We ran r²SCAN on tin-doped wurtzite ZnO (2.08% of the cation sites) with 2.08% compensating cation vacancies (zero stress, one Zn46SnO48 special quasirandom structure (SQS), single-domain) (remark: not checked against measurements) and found that its elastic constant C11 is 197 GPa, its elastic constant C12 is 121 GPa, its elastic constant C13 is 103 GPa, its elastic constant C33 is 191 GPa and its elastic constant C44 is 37 GPa.
We ran DFT-LDA on polar orthorhombic (Pca21) Hf0.75Zr0.25O2 with Ca on 6.25% of the cation sites and compensating vacancies on 3.12% of the O sites (zero stress, single Hf23Zr7Ca2O62 SQS, single domain, axis 1 ∥ long axis, axis 3 ∥ P (fluorite reference)) (remark: not checked against measurements) and found that its elastic constant C11 is 383 GPa, its elastic constant C22 is 379 GPa, its elastic constant C33 is 380 GPa, its elastic constant C23 is 133 GPa, its elastic constant C13 is 134 GPa and its elastic constant C12 is 162 GPa.
When polar Pca2₁ HfO2 with cation-site fractions of 12.5% Sc and 6.25% Mo (zero stress, single Hf26Sc4Mo2O64 SQS, single domain, axis 1 ∥ long axis, axis 3 ∥ P (fluorite reference)) is calculated with GGA-PBEsol (remark: not checked against measurements), the elastic constant C11 is 323 GPa, the elastic constant C22 is 359 GPa, the elastic constant C33 is 366 GPa, the elastic constant C23 is 116 GPa, the elastic constant C13 is 92 GPa and the elastic constant C12 is 119 GPa.
We ran DFT-LDA on ferroelectric orthorhombic Hf0.5Zr0.5O2 (space group Pca21) with 6.25% of the anion sites occupied by Se (zero stress, single Hf16Zr16O60Se4 SQS, single domain, axis 1 ∥ long axis, axis 3 ∥ P (fluorite reference)) (remark: not checked against measurements) and found that its elastic constant C11 is 336 GPa, its elastic constant C22 is 309 GPa, its elastic constant C33 is 316 GPa, its elastic constant C23 is 136 GPa, its elastic constant C13 is 121 GPa and its elastic constant C12 is 186 GPa.